First-principles data

At the LAK on r²SCAN geometries level, a Zn atom (bonded to 4 O; 3.85 Å from the defect) at interstitial H (charge +1; as a hydroxyl; nearest metals Zn at 2.3 Å, Ga at 2.5 Å, Zn at 2.6 Å, Ga at 2.7 Å and Zn at 3.4 Å) in amorphous-phase InGaZnO4 (remark: such values missed their lab check; a learned potential made the glass) shows a C_Q (e²qQ/h) of ⁶⁷Zn of 17.4 MHz.